rhombohedral Tl$_3$SbSe$_3$ (R3m) by PET-OMAD-S (machine-learned potential) -> E$_{form}$ -0.30 eV per atom
tetragonal TaMoN (P4/nmm) by DFT-PBEsol -> N(E) within ~0.2 eV of E$_F$ 0.251 states/eV per atom
cubic Co$_3$Si (Pm$\bar{3}$m), -0.75% (111) biaxial strain by HISS -> cell volume per atom 11.4 Å^3/atom
La2FeZnO6 (R-3) by DFT-r2SCAN (remark: doubtful; without LO-TO splitting) -> ω$_{max}$(Γ) 643 1/cm
SrGa4Se7 (C2/c) by DFT-r2SCAN -> cell volume per atom 28.3 Å^3/atom
Rb2Na2HgAs2 (R-3m), on the lattice of K2Na2HgAs2 by DFT-HSE06 -> lowest zone-center optical phonon frequency (negative if imaginary) 25.19 1/cm
RbScGeBr3Cl3 (P1) by DFT (LDA) (remark: doubtful: it relaxed to a cell whose proportions differ from the given one's by over 8%) -> calculated E$_g$ 2.72 eV
monoclinic PNO$_2$F$_6$ (C2/m), at 1 GPa by HSE06+D3 -> cell volume per atom 11.6 Å^3/atom
monoclinic MgCd$_4$Te$_3$S$_2$ (Cm) by r2SCAN+D3(BJ) (remark: doubtful) -> average high-frequency dielectric constant 6.264, directionally averaged long-wavelength refractive index 2.503
cubic LiMgIrSn (F$\bar{4}$3m) by HISS -> N(E) within ~0.2 eV of E$_F$ 0.322 states/eV per atom, mean carrier speed at the Fermi energy 9.843 10⁵ m/s, G$_{Hill}$ 54.23 GPa, Young's modulus (Voigt–Reuss–Hill average) 141.1 GPa, C$_{11}$ 153.1 GPa, C$_{12}$ 100.3 GPa
tetragonal TiAgAu (I4mm) by MN15-L -> calculated E$_g$ 0.00 eV
monoclinic K$_2$LiAgThO$_4$ (Cm) by DFT-r2SCAN -> cell volume per atom 16.7 Å^3/atom